film of cubic NdZn(100) on cubic Nb(100) by r2SCAN+rVV10 → work of separation 3.32 J m-2, shortest interatomic distance across the interface 2.59 Å, contact potential difference (CPD) 0.40 eV
interstitial fluorine impurity at the film-substrate interface of Si$_{0.5}$Ge$_{0.5}$ on Si(111), incorporated dose: 1.95x10^14 at/cm2 by r2SCAN meta-GGA (remark: the alloy is an ordered stand-in) → energy change on moving from the main interface site to an interstitial site in the bulk of silicon 0.02 eV, energy at an interstitial site in the interface with respect to the main interfacial site 0.00 eV, interstitial site energy in the bulk-like region of Si$_{0.5}$Ge$_{0.5}$, referenced to the main interfacial site 0.01 eV
Si→Sn substitution at the Ti$_5$Si$_3$(10$\bar{1}$1)/Si(001) junction interface, incorporated dose: 1.69x10^14 at/cm2 by HSE06 hybrid DFT (remark: another sort of site lies lower; an idealized interface; the same calculation in r2SCAN failed its lab check) → ΔSBH for electrons (doped − undoped) -0.03 eV
film of trigonal Ti$_2$O(01$\bar{1}$1) on hexagonal GdInO$_3$(11$\bar{2}$0) by r2SCAN+rVV10 with HSE06 band edges (remark: this method failed a lab check: a barrier's change between two metals on one substrate; 4f levels left out) → electron injection barrier 0.08 eV, hole injection barrier 3.46 eV
amorphous Al$_2$O$_3$–largely disordered PbW interface by r2SCAN meta-GGA (remark: a learned potential made the glass; this method failed its lab check) → effective work function of the metal on the dielectric 4.044 eV
film of orthorhombic NiSi(001) on hexagonal CaIn$_2$P$_2$(0001) by r2SCAN+rVV10 (remark: this method failed a lab check: work of separation) → work of separation 1.96 J m-2
cubic Si(110)/orthorhombic CaTiO$_3$(001) heterojunction by r2SCAN+rVV10 with HSE06 band edges → valence band offset (film relative to the substrate) 2.75 eV, conduction band offset (film relative to the substrate) -0.06 eV
amorphous HfSiO$_4$–crystalline HfTiN$_2$ interface, with 4.5 interfacial O atoms per nm² by r2SCAN meta-GGA (remark: a learned potential made the glass; this method failed its lab check) → effective work function of the metal on the dielectric 4.659 eV
GaN with an amorphous BeO overlayer by r2SCAN with hybrid band edges (remark: a learned potential made the glass) → VBO (barrier for holes from the semiconductor into the insulator) 2.047 eV
film of tetragonal AlInP$_2$(112) [zincblende (110)] on cubic BAs(110) by r2SCAN+rVV10 → work of separation 1.28 J m-2, shortest interatomic distance across the interface 1.98 Å, interface dipole barrier -0.06 eV
Pnma SrZrO3(001) on F-43m ZnSe(110) by r2SCAN+rVV10 with HSE06 band edges → valence band offset (film relative to the substrate) -2.38 eV, conduction band offset (film relative to the substrate) 0.58 eV
PdSi on Si(110), with segregated Y by r2SCAN meta-GGA → specific interfacial energy 0.38 J m-2
Fm-3m NbC(100) on R3m InGaZnO4(11-20) by r2SCAN+rVV10 with HSE06 band edges (remark: this method failed a lab check: a barrier's change between two metals on one substrate) → electron injection barrier 0.03 eV, hole injection barrier 2.96 eV
film of orthorhombic TiB(001) on cubic ThP(100) by r2SCAN+rVV10 → work of separation 2.60 J m-2, shortest interatomic distance across the interface 2.04 Å, contact potential difference (CPD) 1.04 eV
O-terminated diamond(001) contacted by PtTe by r2SCAN meta-GGA → specific interfacial energy -0.93 J m-2
β-Al0.25In0.5Ga1.25O3/β-Al0.75In0.25GaO3 on β-Ga2O3(010) by a dielectric-dependent hybrid+SOC → conduction band offset (second layer relative to the first layer) 0.820 eV, calculated energy gap of the first layer 4.582 eV, calculated energy gap of the second layer 5.541 eV